Calculated properties

an intermediate of the gas-phase oxidative addition RuCl2(CO)2 + N2H4 → Ru(NH2)2Cl2(CO)2, singlet, with both the old and the new bonds / r²SCAN-D4//ωB97X-D3(BJ) (remark: not checked against measurements) / ΔH(298 K) relative to separated reactants -192.1 kJ/mol
interfacial B in the Cu(111)/Ta-TaN(0001) coincidence interface (Ta-terminated TaN, WC structure type), one solute atom per 0.66 nm², with TaN strained -0.6% and -0.6% to fit a 4:3 surface-cell match at 30° rotation / DFT-r2SCAN (remark: not checked against measurements; an idealized interface, with no sites tried inside the TaN; the host has moments that may be an artifact; the conductor would break within itself first) / fracture-surface segregation energy of an interstitial solute relative to bulk Cu, solute on the Cu side (negative if bound) -0.36 eV
hydrogen-terminated germanium (111) with one Ge-H bond per top-layer atom, etch step (*Ge)SiCl3 → *GeCl + SiCl2(g) (SiCl2 leaving), simulation cell of 1.25 nm² / r²SCAN+rVV10 (remark: its k-points omit Γ, so the gap may be too wide) / highest occupied level of the slab relative to the vacuum level before reaction -4.97 eV / lowest unoccupied level of the slab relative to the vacuum level before reaction -3.48 eV / E_HOMO − E_vac of the slab (after the step, any gaseous product desorbed) -4.99 eV / vacuum-aligned lowest unoccupied level of the product slab, free of gaseous products -3.50 eV
a-In–Ga–Zn–O with cation ratio In:Ga:Zn = 10:1:1, In atom (bonded to 6 O; 3.97 Å from the defect) at an O vacancy holding one H (charge +1; as H on metal; the missing O was bonded to 2 In and 1 Ga; nearest metals In at 1.8 Å, In at 2.2 Å, Ga at 2.8 Å, In at 3.2 Å and In at 3.6 Å) / DFT-r2SCAN (remark: not checked against measurements; a learned potential made the glass; without the cell's charged background, about 0.2 eV higher per unit of positive charge; with the core hole its sign may differ) / initial-state In 1s core-level shift (CLS) from the mean In binding energy in the defect-free film 0.30 eV / initial-state In 1s core-level binding energy shift relative to the same atom in the defect-free structure 0.13 eV
non-crystalline In-Zn oxide of metal composition In:Zn = 1:2, O atom (bonded to 1 In and 3 Zn at 1.95 to 2.12 Å), melt-quench model no. 3, without defects / HSE06 on r²SCAN geometries (remark: such values missed their lab check; a learned potential made the glass) / NQCC C_Q for ¹⁷O -2.30 MHz
amorphous InGaZnO4 with 6.9 OH/nm², band of the N-H stretch of hydrogen-bonded NH bonded to C and Si (one mode per cell) at the reacting site before the step O-SiH2(NHtBu)* + H2O → O-SiH2(OH)* + tBuNH2 (earlier: SiH2(NHtBu)2 binds at O-H and loses NHtBu as tBuNH2), in-plane cell area of 1.2 nm² / rev-vdW-DF2 (remark: one small patch, and a learned potential made the glass) / bond length averaged over the stretching bonds 1.035 Å
Y-substituted polar orthorhombic HfO2 with Y on 6.25% of cation sites and 1.56% of the O sites vacant to compensate it, in-plane cell vectors of the polar phase's (001) plane scaled by 0% biaxial strain, own orientation of lowest energy, one special quasi-random Hf30Y2O63 cell / DFT (LDA) (remark: not checked against measurements) / ΔE relative to the polar Pca2_1 film 0.0 meV per formula unit
pristine Mo(110) slab, band of the twist of CH2 bonded to C and Ru (mixed with the rock of CH2 bonded to C and Ru; the lower in wavenumber of 2 such; one mode per cell) at the reacting site after the step Ru(dmbd)(CO)3 → Ru(dmbd)(CO)2* + CO* (dmbd = 2,3-dimethylbutadiene), in-plane cell area of 1.1 nm² / DFT-PBEsol (remark: such values missed their lab check in r2SCAN+rVV10; the product may have lower forms) / ω_harm 728 cm⁻¹
wurtzite GaN (space group P63mc), Mn on Ga's site next to Si on Ga's site, in its lowest form at each charge / DFT-r2SCAN (remark: the pair may not be bound; not checked against measurements) / algebraically smallest eigenvalue of P_ij, the elastic dipole tensor, in the +2 charge state with E_F at the valence-band edge (positive if the crystal expands) -11.9 eV / intermediate principal double-force moment of the defect (elastic dipole, positive = expansive), charge +2, Fermi level at the top of the valence band -5.0 eV / largest elastic dipole eigenvalue at charge +2, Fermi energy at the valence-band maximum (positive if the lattice expands) 1.5 eV
non-crystalline In-Zn oxide of metal composition In:Zn = 5:1, O atom (bonded to 3 In and 1 Zn; 2.72 Å from the defect) at interstitial H (charge -1; as H on metal; nearest metals In at 1.9 Å, In at 2.0 Å, Zn at 2.7 Å, In at 3.2 Å and In at 3.4 Å) / HSE06 on r²SCAN geometries (remark: such values missed their lab check; a learned potential made the glass; usually not the lowest form at this charge) / NQCC C_Q for ¹⁷O 1.89 MHz
non-crystalline In-Ga oxide of metal composition In:Ga = 3:1, nearest metal to an H on metal at an O vacancy holding one H (charge +1) / LAK ΔSCF on r²SCAN geometries (remark: not checked against measurements; a learned potential made the glass; without the cell's charged background, about 0.2 eV higher per unit of positive charge; some sites include a lasting rearrangement of the glass) / In 3d BE shift vs. the defect-free film's In mean (average of 14 In sites) 0.15 eV / In 3d XPS binding-energy shift from the element's average in the defect-free film (lowest of 14 sites occupied by In) -0.16 eV / shift in In 3d core-electron binding energy (ΔCEBE) from the In average of the film without defects, maximum of 14 indium sites 0.42 eV / In 3d core-level shift (CLS) from the mean In 3d binding energy of the defect-free film, averaged over the 3 sites with 4 O and 1 H nearest neighbours 0.24 eV / In 3d core-level shift (CLS) from the mean In 3d binding energy of the defect-free film, averaged over the 10 sites with 5 O and 1 H nearest neighbours 0.10 eV
amorphous Ga-Zn oxide (Ga:Zn = 1:2), O atom (neighbours Zn at 1.89 Å (which has 3 O), Zn at 1.95 Å (5 O), Zn at 1.98 Å (5 O); 3.06 Å from the defect) at interstitial H (charge -1; as H on metal; nearest metals Zn at 1.6 Å, Zn at 1.6 Å, Ga at 3.0 Å, Zn at 3.5 Å and Zn at 3.6 Å) / LAK ΔSCF on r²SCAN geometries (remark: not checked against measurements; a learned potential made the glass; usually not the lowest form at this charge; includes a lasting rearrangement of the glass; without the cell's charged background, about 0.2 eV higher per unit of positive charge) / E_B(O 1s) − ⟨E_B(O 1s, defect-free film)⟩ -1.01 eV
gas-phase dissociative ionization e⁻ + LaCl2(OSiMe3) → LaCl2⁺ + OSiMe3 + 2 e⁻ / ωB97M-V//ωB97X-D3(BJ) (remark: not checked against measurements) / E_th (thermochemical, 0 K) 11.67 eV
Au monomer at an A step (square microfacet) on Ru(0001) / transition-state theory on r²SCAN+rVV10 with PBEsol's prefactor (remark: this method missed its lab check on barriers; the slab's magnetism may be an artefact; only a scale, as the barrier is under 3 kT) / terrace hopping rate per path at 250 °C 9e+10 s⁻¹ / terrace hopping rate per path at 400 °C 1.5e+11 s⁻¹
gaseous RuCl(CO)3, name: tricarbonylchlororuthenium / G0W0@ωB97X-D3(BJ)//ωB97X-D3(BJ) (remark: not checked against measurements) / ionization energy of occupied level 19, counted from the highest, degenerate levels grouped 35.2 eV / ionization energy of occupied level 20, counted from the highest, degenerate levels grouped 36.1 eV
an adatom of Au on free-standing monolayer WSe2 (2H) under 2% biaxial tension / rev-vdW-DF2 (remark: its spin or shape changed in this method; not checked against measurements) / binding energy of the free neutral atom to the sheet (positive if bound) 0.88 eV